C26H28N4O2 (P21/c), at 1 GPa
functional: ωB97X
calculated band-gap energy: 6.91 eV

Pb₃O₂Br₂ (C2/m, #12)
functional: DD-PBE0
calculated band-gap energy: 2.25 eV

HfFe₃PtNi (Pmm2, #25), at p = 2.5 GPa
functional: DFT (PBEsol)
calculated band-gap energy: 0.00 eV

NaBeAs (P6₃/mmc, #194)
functional: HSE12s
calculated band-gap energy: 1.98 eV

CS₂ (P4₂/mnm, #136), at p = 0.5 GPa
functional: HSE03
calculated band-gap energy: 3.61 eV

Zr₈W (I4/mmm, #139)
functional: r2SCAN meta-GGA
calculated band-gap energy: 0.00 eV

Li4NiN2 (Immm)
functional: HSE06 hybrid DFT
remark: not the ground state
calculated band-gap energy: 2.17 eV

LuGaF6 (R-3)
functional: DD-r2SCANH
calculated band-gap energy: 12.50 eV

In₃Ga₂As₂Sb₃ (C2, #5), fixed In₃Ga₂P₂Sb₃ cell
functional: HSE06 hybrid DFT
calculated band-gap energy: 0.75 eV

Au₅Zn (P6̄2m, #189)
functional: HSEsol
calculated band-gap energy: 0.00 eV

LiNaBi2Te4 (P2/m)
functional: evGW@r2SCAN
calculated band-gap energy: 1.75 eV

B₄NP₂Sb (Pm, #6)
functional: HSE06 hybrid DFT
calculated band-gap energy: 0.00 eV